La2AgCu (space group Pmn21, no. 31) was studied in BLYP (remark: doubtful: it includes the strain energy of another functional's geometry), where its formation enthalpy equals -0.24 eV per atom. SnSb2Te4 (space group C2/m) was studied in r²SCAN0, where its calculated bandgap equals 1.27 eV.